Computed values

binary-encounter-Bethe (BEB) theory on Hartree-Fock orbitals with an ωB97M-V threshold run on gaseous GaMe2(O2CH), name: (formato)dimethylgallium (remark: not checked against measurements) finished: maximum total electron-impact ionization cross section = 12.8 Å², electron energy E_max at peak ionization cross section = 85 eV
binary-encounter-Bethe (BEB) theory on Hartree-Fock orbitals with an ωB97M-V threshold run on gaseous SiH3(OtBu), name: (tert-butoxy)silane (remark: not checked against measurements) finished: maximum total electron-impact ionization cross section = 15.6 Å², electron energy E_max at peak ionization cross section = 77 eV
binary-encounter-Bethe (BEB) theory on Hartree-Fock orbitals with an ωB97M-V threshold run on gaseous SiMe3(iBu), name: isobutyltrimethylsilane (remark: not checked against measurements) finished: maximum total electron-impact ionization cross section = 22.6 Å², electron energy E_max at peak ionization cross section = 73 eV
binary-encounter-Bethe (BEB) theory on Hartree-Fock orbitals with an ωB97M-V threshold run on gaseous VCp2, name: bis(cyclopentadienyl)vanadium (remark: not checked against measurements; Hartree-Fock's electronic state may differ from DFT's) finished: maximum total electron-impact ionization cross section = 25.9 Å², electron energy E_max at peak ionization cross section = 72 eV
binary-encounter-Bethe (BEB) theory on Hartree-Fock orbitals with an ωB97M-V threshold run on gaseous Hf(OMe)4(CO), name: carbonyltetramethoxohafnium (remark: not checked against measurements; Hartree-Fock's electronic state may differ from DFT's) finished: maximum total electron-impact ionization cross section = 24.0 Å², electron energy E_max at peak ionization cross section = 86 eV
binary-encounter-Bethe (BEB) theory on Hartree-Fock orbitals with an ωB97M-V threshold run on gaseous Mn(allyl), name: (allyl)manganese (remark: not checked against measurements; Hartree-Fock's electronic state may differ from DFT's) finished: maximum total electron-impact ionization cross section = 11.3 Å², electron energy E_max at peak ionization cross section = 68 eV
binary-encounter-Bethe (BEB) theory on Hartree-Fock orbitals with an ωB97M-V threshold run on gaseous Au(PH3), name: (phosphine)gold (remark: not checked against measurements; Hartree-Fock's electronic state may differ from DFT's) finished: maximum total electron-impact ionization cross section = 10.9 Å², electron energy E_max at peak ionization cross section = 66 eV
binary-encounter-Bethe (BEB) theory on Hartree-Fock orbitals with an ωB97M-V threshold run on gaseous Cu(N2), name: (dinitrogen)copper (remark: not checked against measurements; Hartree-Fock's electronic state may differ from DFT's) finished: maximum total electron-impact ionization cross section = 6.26 Å², electron energy E_max at peak ionization cross section = 88 eV
binary-encounter-Bethe (BEB) theory on Hartree-Fock orbitals with an ωB97M-V threshold run on gaseous NS, name: nitrogen monosulfide (remark: not checked against measurements) finished: maximum total electron-impact ionization cross section = 4.65 Å², electron energy E_max at peak ionization cross section = 74 eV
binary-encounter-Bethe (BEB) theory on Hartree-Fock orbitals with an ωB97M-V threshold run on gaseous GaF2(NH2), name: amidodifluorogallium (remark: not checked against measurements) finished: maximum total electron-impact ionization cross section = 6.71 Å², electron energy E_max at peak ionization cross section = 106 eV
binary-encounter-Bethe (BEB) theory on Hartree-Fock orbitals with an ωB97M-V threshold run on gaseous SnCl(OH)2, name: chlorodihydroxotin (remark: not checked against measurements) finished: maximum total electron-impact ionization cross section = 9.72 Å², electron energy E_max at peak ionization cross section = 78 eV
binary-encounter-Bethe (BEB) theory on Hartree-Fock orbitals with an ωB97M-V threshold run on gaseous WOF4(OMe2), name: (dimethyl ether)tetrafluorooxotungsten (remark: not checked against measurements; Hartree-Fock's electronic state may differ from DFT's) finished: maximum total electron-impact ionization cross section = 14.5 Å², electron energy E_max at peak ionization cross section = 106 eV
binary-encounter-Bethe (BEB) theory on Hartree-Fock orbitals with an ωB97M-V threshold run on gaseous AlMe(OSiMe3), name: methyl(trimethylsiloxo)aluminium (remark: not checked against measurements) finished: maximum total electron-impact ionization cross section = 19.1 Å², electron energy E_max at peak ionization cross section = 71 eV
binary-encounter-Bethe (BEB) theory on Hartree-Fock orbitals with an ωB97M-V threshold run on gaseous Se(SiMe3)2, name: bis(trimethylsilyl)selenium (remark: not checked against measurements) finished: maximum total electron-impact ionization cross section = 28.0 Å², electron energy E_max at peak ionization cross section = 68 eV
binary-encounter-Bethe (BEB) theory on Hartree-Fock orbitals with an ωB97M-V threshold run on gaseous Ru(iPrCp), name: (isopropylcyclopentadienyl)ruthenium (remark: not checked against measurements; Hartree-Fock's electronic state may differ from DFT's) finished: maximum total electron-impact ionization cross section = 25.7 Å², electron energy E_max at peak ionization cross section = 72 eV
binary-encounter-Bethe (BEB) theory on Hartree-Fock orbitals with an ωB97M-V threshold run on gaseous Rh(Me-amd)(CO), name: carbonyl(N,N'-dimethylacetamidinato)rhodium (remark: not checked against measurements; Hartree-Fock's electronic state may differ from DFT's) finished: maximum total electron-impact ionization cross section = 22.5 Å², electron energy E_max at peak ionization cross section = 80 eV